Calculated properties

Within r²SCAN+rVV10, Ca and Ti co-doped wurtzite GaN (8.33% and 8.33% of cation sites, respectively) ((0001) film at 0% biaxial strain, one quasi-random Ga40Ca4Ti4N48 cell) is found to have an average Born effective charge of Ga perpendicular to the c axis of 2.69 e, an average cc component of the Born effective charge tensor of Ga of 2.81 e, an average Born effective charge of Ca perpendicular to the c axis of 2.18 e, an average cc component of the Born effective charge tensor of Ca of 2.43 e, an average Born effective charge of Ti perpendicular to the c axis of 3.55 e and an average cc component of the Born effective charge tensor of Ti of 4.04 e.